{"compound": "tetragonal ScAlV2O8", "space_group": "I-4m2", "method": "TM", "remark": "doubtful: the cell and its end members may not have kept one structure", "formation energy referenced to the I41/amd phases of ScVO4 and AlVO4 [meV per atom]": 64.45}